1. NaLiSn2S4 (Fmm2), 119Sn Mössbauer spectrum: r2SCAN isomer shift against CaSnO3 or SnO2 (Sn) 2.46 mm/s, quadrupole splitting (Sn) 0.27 mm/s, field gradient Vzz (Sn) -3.22 ×10²¹ V/m², field gradient's asymmetry (Sn) 0.42
2. K2ZnSi (Cmcm): r2SCAN electron mass (along c) 0.53 m_e, electron mass (along a) 0.79 m_e, electron mass (along b) 2.1 m_e
3. Na2BaSi2O6 (P21, monoclinic): r2SCAN + spin-orbit coupling r2SCAN gap with the coupling 5.03 eV
4. Tl2Co(SO4)2·6H2O (P21/c, monoclinic): HSE06 theoretical least direct gap 5.05 eV, theoretical band gap with spin-orbit coupling 5.04 eV
5. CaMoO3(SeO3) (P-1, triclinic): r2SCAN elastic constant (C44) 31.5 GPa, elastic constant (C55) 31.5 GPa, elastic constant (C66) 42.6 GPa, elastic constant (C14) 1.0 GPa, elastic constant (C15) 5.0 GPa, elastic constant (C16) -4.6 GPa
6. Ca5Rh2 (C2/c, monoclinic): r2SCAN electrons per atom (filled shells, Rh 4d) 9.1, band centre from the Fermi level (filled shells, Rh 4d) -1.67 eV
7. KLiIrBr6 (P-31c, trigonal): r2SCAN+rVV10 theoretical whole band gap of the insulating spin 2.35 eV
8. CdMnAl4Se8 (P-4, tetragonal): r2SCAN+rVV10 shifted to the HSE06 gap refractive index at 589 nm (across c) 2.46, refractive index at 589 nm (along c) 2.45
9. KZnIn6 (P4/mmm, tetragonal): r2SCAN permittivity at 633 nm (ε1) -7.8, permittivity at 633 nm (ε2) 19
10. GeS (P21/m, monoclinic): r2SCAN+rVV10 shear modulus 23.3 GPa, Young's modulus 54.7 GPa, Poisson ratio 0.17, density 4.03 g/cm³, hydrostatic bulk modulus 24.7 GPa, universal anisotropy index 2.3; vs observed: GeS (alpha-SnS type, Pnma): bulk modulus = 40.7 GPa; GeS (amorphous): density = 3.31 g/cm³ (red-brown form, specific gravity)
11. KNaBeBr4 (P21/m, monoclinic): r2SCAN+rVV10 electron density of states mass 0.35 m_e, effective density of conduction states at 300 K 5.1e+18 per cm³, distance to the next conduction band 1.16 eV, hole mass 2.1 m_e, hole density of states mass 2.7 m_e, effective density of valence states at 300 K 1.1e+20 per cm³
12. Y3MnGa3 (C2/m, monoclinic): r2SCAN states at the Fermi level 0.47 per eV per atom